Computed values

Within r2SCAN on HSE06 geometries, In on Hf's site next to Nb on Hf's site in monoclinic HfO2 (space group P21/c) (charge +1, spin 1/2, about C1 symmetry, nucleus: Nb with 7 O at 1.88 to 2.26 Å, part of the defect, 3.75 Å from the atom with the most spin) is found to have a Voronoi atomic spin population ρ of -0.002 electrons.